| formula | symmetry | theory | energy of formation [eV/atom] |
|---|---|---|---|
| GaBAsSb | R3m, no. 160 | PBE+D3 | 0.06 |